Formula; System; Functional; Remark; Effective electron–electron correlation energy U [eV]
interstitial O in non-crystalline InGaZnO4; at a site where it rests at charge 0 as a peroxide ion, with O bonded to Zn at 1.97 Å, Zn at 2.02 Å, In at 2.52 Å, and O bonded to Ga at 1.92 Å, In at 2.23 Å; HISS; "a learned potential made the glass; not checked against measurements, and a related check on crystals missed; a single hole may be bound too weakly; one site in one model; a lower form of another sort isn't counted"; -1.11